DFT results

We ran DFT-PBE on NiMnZr12Te4 (space group P-62m) and found that its elastic constant C33 is 176.4 GPa, its elastic constant C44 is 69.38 GPa, its highest zone-centre vibration of the computed cell is 241.5 cm⁻¹ and its energy of mixing from Zr6MnTe2 and Zr6NiTe2 in the P-62m structure is -6.023 meV/atom.